DFT results

When the reaction Ni(acac)2* → Ni(CH3C(O)CC(CH3)O)(acac)* + H* on Al/Ni-terminated NiAl(110) precovered with 3.0 C2H5 per nm² (1.64 nm² cell, acac: acetylacetonate) is calculated with rev-vdW-DF2 (remark: this method missed its lab check on clean surfaces' barriers), the activation barrier from the adsorbed reactant is 1.92 eV and the energy of the transition state less that on the clean surface, both relative to the gas is 0.02 eV. When H loss from cyclo[C(O)CCH$_{2}$CHCHCCHCH]* to the surface, giving cyclo[C(O)CCHCHCHCCHCH]* + H*, on Rh(100) is calculated with rev-vdW-DF2 (remark: this method missed its lab check), the activation barrier from the adsorbed reactant is 0.79 eV. We ran rev-vdW-DF2 on the reaction RuOF4* → RuOF3* + F* on Ru(0001) precovered with 5.9 CH3 per nm² (1.02 nm² cell) (remark: this method missed its lab check on clean surfaces' barriers; the saddle has no imaginary mode on a rigid slab) and found that its activation barrier from the adsorbed reactant is 0.39 eV and its energy of the transition state less that on the clean surface, both relative to the gas is 0.42 eV. When Hf(NH$_{3}$)Br$_{3}$(ads) → Hf(NH$_{3}$)Br$_{2}$(ads) + Br(ads) on HfN(100) with mixed Hf/N termination is calculated with optB88-vdW//rev-vdW-DF2 (remark: the same calculation in rev-vdW-DF2 missed its lab check), the activation barrier from the adsorbed reactant is 0.27 eV. When the surface reaction Si$_{3}$H$_{8}$_ad → SiH$_{3}$SiH$_{2}$SiH$_{2}$_ad + H_ad on Si-terminated NbSi$_{2}$(10-12) in the presence of 16.3 coadsorbed F per nm² (in-plane cell area 1.53 nm²) is calculated with r²SCAN+rVV10//rev-vdW-DF2 (remark: the same calculation in rev-vdW-DF2 missed its lab check on clean surfaces' barriers; the surface itself rearranges; the layer rearranges into a lower form than its reference; it may split as it lands; the layer has a lower arrangement that the search missed; the barrier may be far too high, as the path may not begin at the reactant's lowest pose; counts from the reactant's rearranged layer; the top may be too high, as its layer is in a higher form than the reactant's; may include a further rebuilding of the surface), the activation barrier from the adsorbed reactant is 1.98 eV. When IrH(PF$_{3}$)$_{4}$(a) → IrH(PF$_{3}$)$_{3}$(a) + PF$_{3}$(a) on oxygen-precovered iridium (111) at 5.0 O nm⁻² (in-plane cell area 1.61 nm²) is calculated with RPBE//rev-vdW-DF2 (remark: the saddle is mainly another motion than the bond's breaking; the reactant is unbound in this method, so this means little), the activation barrier from the adsorbed reactant is 2.02 eV. We ran optB88-vdW//rev-vdW-DF2 on the decomposition of surface-bound CH$_{2}$NCH to surface-bound CH$_{2}$ and HCN on aluminum-terminated Ni$_{2}$Al$_{3}$(10-11) (remark: the same calculation in rev-vdW-DF2 missed its lab check) and found that its activation barrier from the adsorbed reactant is 0.96 eV. When the reaction MoH2Cp2* → MoHCp2* + H* on Mo(110) is calculated with rev-vdW-DF2 (remark: this method missed its lab check; an adsorbate's ring lies on the surface, and has nearly left its metal; it probably has a faster way to split), the activation barrier from the adsorbed reactant is 0.12 eV. When the reaction SiH3Cl* → SiH2Cl* + H* on Co/Si-terminated CoSi(100) precovered with 3.4 CH2CHCH2 per nm² (1.17 nm² cell) is calculated with r²SCAN+rVV10//rev-vdW-DF2 (remark: the same calculation in rev-vdW-DF2 missed its lab check on clean surfaces' barriers; the layer rearranges into a higher form than its reference, and a lower one may exist; it may split as it lands; the slab's lower magnetic state isn't used), the activation barrier from the adsorbed reactant is 0.17 eV. We ran RPBE//rev-vdW-DF2 on the reaction Ru(Me-amd)2(CO)* → Ru(Me-amd)(CO)* + Me-amd* on Al/Ru-terminated RuAl(110) (Me-amd: N,N'-dimethylacetamidinate) and found that its activation barrier from the adsorbed reactant is 0.31 eV. When the SiHCl$_{3}$* → SiCl$_{3}$* + H* step on Ni/Si-terminated NiSi(111) carrying 1.9 preadsorbed acetylacetonate (acac) ligands per nm² (1.54 nm² cell, acac: acetylacetonate) is calculated with rev-vdW-DF2 (remark: this method missed its lab check on clean surfaces' barriers), the activation barrier from the adsorbed reactant is 0.42 eV and the energy of the transition state relative to the gas-phase reactant is -0.06 eV. We ran rev-vdW-DF2 on the SiH$_{3}$SiH* fragmentation step giving SiH$_{3}$* + SiH* on a CoSi$_{2}$(110) slab with an Co/Si mixed termination (remark: this method missed its lab check; the barrier may be far too high, as the path may not begin at the reactant's lowest pose) and found that its activation barrier from the adsorbed reactant is 1.02 eV. We ran optB88-vdW//rev-vdW-DF2 on cyclo[CH$_{2}$CH$_{2}$CH$_{2}$CHCH](ads) → cyclo[CH$_{2}$CH$_{2}$CHCHCH](ads) + H(ads) on Al/Cu-terminated CuAl(001) (η2 phase, axes b < c < a) (remark: the same calculation in rev-vdW-DF2 missed its lab check) and found that its activation barrier from the adsorbed reactant is 1.05 eV and its energy of the transition state relative to the gas-phase reactant is -0.38 eV. When the reaction CN* → C* + N* on Al-terminated D023-ZrAl3(110) is calculated with optB88-vdW//rev-vdW-DF2 (remark: the same calculation in rev-vdW-DF2 missed its lab check), the activation barrier from the adsorbed reactant is 1.17 eV. When the reaction Si3H8* → SiH3SiH2SiH2* + H* on Si-terminated tetragonal MoSi2(112) precovered with 4.0 PF3 per nm² (1.24 nm² cell) is calculated with r²SCAN+rVV10//rev-vdW-DF2 (remark: the same calculation in rev-vdW-DF2 missed its lab check on clean surfaces' barriers; the surface itself rearranges; the layer rearranges into a lower form than its reference; an adsorbed state may be short-lived; the layer has a lower arrangement that the search missed; counts from the reactant's rearranged layer; the top may be too high, as its layer is in a higher form than the reactant's; the search may have missed a lower arrangement of the layer), the activation barrier from the adsorbed reactant is 0.38 eV. When the surface reaction Si$_{3}$H$_{8}$* → SiH$_{3}$SiH$_{2}$SiH$_{2}$* + H* on the (110) face of CsCl-type RuSi with mixed Ru–Si termination and 6.2 preadsorbed CO per nm² (in-plane cell area 0.97 nm²) is calculated with r²SCAN+rVV10//rev-vdW-DF2 (remark: the same calculation in rev-vdW-DF2 missed its lab check on clean surfaces' barriers; it may split as it lands), the activation barrier from the adsorbed reactant is 0.60 eV.